Simulation summary

clean monoclinic HfO2(001) slab, surface O atom (bonded to 2 Hf, and to Al of the adsorbate; 0.1 Å above the adsorbate-free surface's top heavy atom; O-Hf 2.03 to 2.19 Å, O-adsorbate Al 1.83 Å) beside reacted AlEt3 (split into C4H10Al (on Hf and O) and C2H5 (on Hf)), areal coverage of 0.95 per square nanometer
functional: HSE06 ΔSCF on r²SCAN+rVV10 geometries
remark: its lab check passed, but had no case like this; the surface is metastable, as it has a lower form; other products may be lower
O 1s core-level binding energy (CLBE, from the surface's pre-adsorption vacuum level, aligned to one measured peak): 535.93 eV
O 1s relative binding energy (substrate line set to zero): -0.11 eV